Relaxed structures from a DFT study of CH3CCH adsorbed on Al-terminated NiAl(100)

They can include metastable forms and reference structures, such as a clean host or a free molecule. Learned potentials proposed many of the starting structures, and made any amorphous part.

A slab (Al48C3H4Ni36), relaxed in rev-vdW-DF2 with the first 48 atoms held:
91
Lattice="10.3862 0 0 -3.9947 9.5872 0 0 0 25" pbc="T T F"
Al 1.997 0.4 6
Al 5.992 1.198 6
Al -0.399 1.997 6
Al 3.595 2.796 6
Al 7.59 3.595 6
Al 1.198 4.394 6
Al 5.193 5.193 6
Al -1.198 5.992 6
Al 2.796 6.791 6
Al 6.791 7.59 6
Al 0.399 8.389 6
Al 4.394 9.188 6
Ni 0 0 7.44
Ni 3.995 0.799 7.44
Ni 7.989 1.598 7.44
Ni 1.598 2.397 7.44
Ni 5.593 3.196 7.44
Ni -0.799 3.995 7.44
Ni 3.196 4.794 7.44
Ni 7.19 5.593 7.44
Ni 0.799 6.392 7.44
Ni 4.794 7.19 7.44
Ni -1.598 7.989 7.44
Ni 2.397 8.788 7.44
Al 1.997 0.4 8.881
Al 5.992 1.198 8.881
Al -0.399 1.997 8.881
Al 3.595 2.796 8.881
Al 7.59 3.595 8.881
Al 1.198 4.394 8.881
Al 5.193 5.193 8.881
Al -1.198 5.992 8.881
Al 2.796 6.791 8.881
Al 6.791 7.59 8.881
Al 0.399 8.389 8.881
Al 4.394 9.188 8.881
Ni 0 0 10.321
Ni 3.995 0.799 10.321
Ni 7.989 1.598 10.321
Ni 1.598 2.397 10.321
Ni 5.593 3.196 10.321
Ni -0.799 3.995 10.321
Ni 3.196 4.794 10.321
Ni 7.19 5.593 10.321
Ni 0.799 6.392 10.321
Ni 4.794 7.19 10.321
Ni -1.598 7.989 10.321
Ni 2.397 8.788 10.321
Al 1.992 0.364 11.782
Al 5.996 1.235 11.782
Al -0.384 1.969 11.786
Al 3.626 2.815 11.782
Al 7.605 3.566 11.763
Al 1.231 4.391 11.786
Al 5.163 5.197 11.765
Al -1.166 5.989 11.763
Al 2.764 6.794 11.786
Al 6.775 7.616 11.765
Al 0.367 8.371 11.782
Al 4.379 9.216 11.786
Ni 7.195 5.589 12.999
Ni 3.995 0.8 13.228
Ni 1.679 2.343 13.205
Ni -0.772 3.977 13.183
Ni 4.764 7.21 13.183
Ni 2.315 8.843 13.201
Ni 8.017 1.638 13.343
Ni 5.659 3.3 13.31
Ni 3.227 4.839 13.349
Ni 0.772 6.351 13.343
Ni -1.668 7.888 13.31
Ni 6.362 9.541 13.35
Al 2.014 0.354 14.616
Al 5.977 1.246 14.615
Al -0.33 2.018 14.624
Al 3.644 2.8 14.616
Al 1.206 4.323 14.624
Al 2.787 6.867 14.628
Al 0.35 8.385 14.615
Al 4.321 9.167 14.628
Al 7.649 3.677 14.7
Al 5.24 5.276 14.708
Al -1.251 5.906 14.7
Al 6.732 7.515 14.708
C 7.818 5.174 16.14
C 6.566 6.009 16.093
H 6.165 6.275 17.087
H -1.148 4.226 17.512
C 8.322 4.839 17.533
H 7.558 4.282 18.107
H -1.841 5.757 18.107

A slab (Al48C3H4Ni36), relaxed in rev-vdW-DF2 with the first 48 atoms held:
91
Lattice="10.3862 0 0 -3.9947 9.5872 0 0 0 25" pbc="T T F"
Al 1.997 0.4 6
Al 5.992 1.198 6
Al -0.399 1.997 6
Al 3.595 2.796 6
Al 7.59 3.595 6
Al 1.198 4.394 6
Al 5.193 5.193 6
Al -1.198 5.992 6
Al 2.796 6.791 6
Al 6.791 7.59 6
Al 0.399 8.389 6
Al 4.394 9.188 6
Ni 0 0 7.44
Ni 3.995 0.799 7.44
Ni 7.989 1.598 7.44
Ni 1.598 2.397 7.44
Ni 5.593 3.196 7.44
Ni -0.799 3.995 7.44
Ni 3.196 4.794 7.44
Ni 7.19 5.593 7.44
Ni 0.799 6.392 7.44
Ni 4.794 7.19 7.44
Ni -1.598 7.989 7.44
Ni 2.397 8.788 7.44
Al 1.997 0.4 8.881
Al 5.992 1.198 8.881
Al -0.399 1.997 8.881
Al 3.595 2.796 8.881
Al 7.59 3.595 8.881
Al 1.198 4.394 8.881
Al 5.193 5.193 8.881
Al -1.198 5.992 8.881
Al 2.796 6.791 8.881
Al 6.791 7.59 8.881
Al 0.399 8.389 8.881
Al 4.394 9.188 8.881
Ni 0 0 10.321
Ni 3.995 0.799 10.321
Ni 7.989 1.598 10.321
Ni 1.598 2.397 10.321
Ni 5.593 3.196 10.321
Ni -0.799 3.995 10.321
Ni 3.196 4.794 10.321
Ni 7.19 5.593 10.321
Ni 0.799 6.392 10.321
Ni 4.794 7.19 10.321
Ni -1.598 7.989 10.321
Ni 2.397 8.788 10.321
Al 5.977 1.203 11.745
Al -0.356 1.991 11.736
Al 1.999 0.386 11.793
Al 3.613 2.804 11.77
Al 7.582 3.625 11.76
Al 1.182 4.39 11.756
Al 5.194 5.226 11.807
Al -1.231 5.99 11.779
Al 2.803 6.8 11.77
Al 6.782 7.559 11.82
Al 0.387 8.394 11.769
Al 4.415 9.155 11.771
Ni 8.021 1.605 13.03
Ni 1.666 2.412 13.209
Ni 5.616 3.194 13.238
Ni 3.148 4.827 13.202
Ni 0.763 6.371 13.188
Ni 2.4 8.813 13.18
Ni 4.024 0.819 13.329
Ni -0.831 3.988 13.266
Ni -1.582 7.981 13.265
Ni 6.373 9.534 13.337
Ni 7.182 5.482 13.417
Ni 4.745 7.27 13.436
Al -0.335 2.002 14.498
Al 2.011 0.407 14.628
Al 6.046 1.2 14.597
Al 3.61 2.848 14.64
Al 1.184 4.391 14.611
Al 5.112 5.176 14.634
Al -1.178 5.98 14.643
Al 2.71 6.812 14.623
Al 0.435 8.369 14.619
Al 7.62 3.425 14.692
Al 6.82 7.548 14.658
Al 4.32 9.346 14.7
C 7.447 0.81 16.247
C 7.26 2.197 16.317
H 7.135 0.245 17.145
H 5.966 3.591 17.371
C 6.728 2.822 17.582
H 7.557 3.343 18.094
H 6.304 2.083 18.282
